First-principles data

Crystal & System & Method & Remark & log10 of the net rate per site in s⁻¹ at 150 °C, ignoring competing reactions & log10 of the net rate per site in s⁻¹ at 250 °C, ignoring competing reactions & log10 of the net rate per site in s⁻¹ at 350 °C, ignoring competing reactions \\
\hline
amorphous SiO$_2$ film surface with an areal OH density of 4.1/nm² & reaction O-H* + Ru(dmpd)2 → O-Ru(dmpd)* + Hdmpd (Ru(dmpd)2 = bis(2,4-dimethylpentadienyl)ruthenium) at a full inhibitor layer of (dimethylamino)trimethylsilane (bound by SiMe3(NMe2) + H* → SiC3H9* + C2H7N; 2.8 per nm²), 1.45 nm² cell, gas at 10 Pa & transition-state theory on optB88-vdW//r2SCAN+rVV10 & not checked against measurements; from a constrained structure, not a true saddle; one patch of a glass that a learned potential made; the final products' energy is unknown; the slab has a lower form; with estimated vibrations & -30.9 & -25.3 & -21.5 \\